Simulation summary

[LAK on r2SCAN geometries] indium gallium oxide (amorphous, 1 In per 1 Ga), O atom (bonded to 3 Ga at 1.84 to 2.27 Å), quenched sample no. 7, free of defects (remark: such values missed their lab check; a learned potential made the glass): electric quadrupole coupling constant C_Q of the O-17 nucleus = 4.23 MHz
[DFT (r2SCAN)] a-In–Ga–Zn–O with cation ratio In:Ga:Zn = 1:4:1, O atom (bonded to 3 Ga and 1 Zn; 3.46 Å from the defect) at interstitial H (charge -1; as a hydroxyl; nearest metals Ga at 2.4 Å, In at 2.4 Å, Ga at 2.5 Å, Zn at 2.6 Å and Ga at 2.7 Å) (remark: such values missed their lab check; a learned potential made the glass; metals trap two of the electrons, and in HSE06 such forms are almost never as stable as charge +1): electric quadrupole coupling constant C_Q of the O-17 nucleus = -3.51 MHz, EFG tensor asymmetry = 0.50
[LAK on r2SCAN geometries] amorphous In-Ga oxide (In:Ga = 1:2), O atom (bonded to 3 In and 1 Ga; 2.97 Å from the defect) at an O vacancy holding two H (charge +2; as one H on metal and a hydroxyl; the missing O was bonded to 1 In and 2 Ga; nearest metals Ga at 1.9 Å, In at 2.2 Å, Ga at 2.5 Å, Ga at 2.8 Å and Ga at 3.6 Å) (remark: such values missed their lab check; a learned potential made the glass): electric quadrupole coupling constant C_Q of the O-17 nucleus = -1.38 MHz
[DFT (r2SCAN)] a-In–Ga–Zn–O with cation ratio In:Ga:Zn = 2:1:3, O atom (bonded to 2 In and 2 Zn; 2.98 Å from the defect) at an O vacancy (charge 0; the missing O was bonded to 1 In, 1 Ga and 1 Zn; nearest metals Ga at 1.7 Å, Zn at 1.7 Å, In at 2.2 Å, In at 3.0 Å and Zn at 3.3 Å) (remark: such values missed their lab check; a learned potential made the glass): electric quadrupole coupling constant C_Q of the O-17 nucleus = -3.18 MHz, EFG tensor asymmetry = 0.87
[HSE06 on r2SCAN geometries] a-In–Ga–Zn–O with cation ratio In:Ga:Zn = 1:3:6, O atom (bonded to 1 Ga and 2 Zn; 3.80 Å from the defect) at interstitial H (charge -1; as a hydroxyl; nearest metals Zn at 2.5 Å, Zn at 2.6 Å, In at 2.7 Å, In at 2.8 Å and In at 3.1 Å) (remark: such values missed their lab check; a learned potential made the glass; metals trap two of the electrons, and in HSE06 such forms are almost never as stable as charge +1): electric quadrupole coupling constant C_Q of the O-17 nucleus = 4.86 MHz
[LAK on r2SCAN geometries] low-density amorphous InGaZnO4 (5.53 g/cm³), O atom (bonded to 1 In, 1 Ga and 2 Zn; 3.14 Å from the defect) at an O vacancy with one H 2.7 Å away (charge -1; as H on metal; the missing O was bonded to 2 In and 1 Zn; the metals nearest to the vacant site are Zn at 1.7 Å, In at 1.7 Å, In at 2.3 Å, Zn at 3.2 Å and In at 3.3 Å) (remark: such values missed their lab check; a learned potential made the glass; metals trap two of the electrons, and in HSE06 such forms are almost never as stable as charge +1; the sign means little, as η is near 1): electric quadrupole coupling constant C_Q of the O-17 nucleus = 3.91 MHz
[LAK on r2SCAN geometries] indium gallium oxide (amorphous, 2 In per 1 Ga), O atom (bonded to 3 In; 3.15 Å from the defect) at an O vacancy (charge +2; the missing O was bonded to 3 In; nearest metals In at 2.2 Å, In at 2.3 Å, In at 2.5 Å, In at 3.4 Å and In at 3.4 Å) (remark: such values missed their lab check; a learned potential made the glass): electric quadrupole coupling constant C_Q of the O-17 nucleus = -2.91 MHz
[LAK on r2SCAN geometries] a-In–Ga–Zn–O with cation ratio In:Ga:Zn = 2:3:1, O atom (bonded to 1 In and 2 Ga at 1.86 to 2.25 Å), quenched sample no. 7, free of defects (remark: such values missed their lab check; a learned potential made the glass; the sign means little, as η is near 1): electric quadrupole coupling constant C_Q of the O-17 nucleus = -4.10 MHz